Calculated properties

When the reaction Ru(EtCp)2 → Ru(EtCp)* + EtCp* (Ru(EtCp)2 = bis(ethylcyclopentadienyl)ruthenium) at a full inhibitor layer of hexanethiol (bound by HexSH → C6H13S* + ½ H2; 6.1 per nm²), less one molecule per cell, on clean copper (111) surface (1.48 nm² cell, gas at 10 Pa) is calculated with transition-state theory on rev-vdW-DF2//r2SCAN+rVV10 (remark: not checked against measurements; from a constrained structure, not a true saddle; the inhibitors move aside, over an unknown barrier; with estimated vibrations), the log10 k$_{fwd}$ (k$_{fwd}$ in s⁻¹, adsorbed reactant) at 250 °C is -47.2.

When the reaction [C2H3O2]* + MoCl5 → Cl* + [C2H3O2]MoCl4* at a full inhibitor layer of acetic acid (bound by AcOH + OH* → C2H3O2* + H2O; 4.5 per nm²) on hydroxylated monoclinic ZrO$_{2}$(-111) with 4.5 bridging OH nm⁻² (1.33 nm² cell, gas at 10 Pa) is calculated with transition-state theory on rev-vdW-DF2//r2SCAN+rVV10 (remark: not checked against measurements; an unconfirmed saddle; other bonds change too; with estimated vibrations), the log10 k$_{fwd}$ (k$_{fwd}$ in s⁻¹, adsorbed reactant) at 400 °C is 4.8.